Simulation summary

Formula  Symmetry  Method  Theoretical direct gap Eg^dir [eV]  expt.
lead aluminate  Ama2, no. 40  HSE  5.03  -
silver indium selenide  R-3m, no. 166  HSE  0.22  AgInSe2 (chalcopyrite, I-42d): band gap 1.24 eV (direct)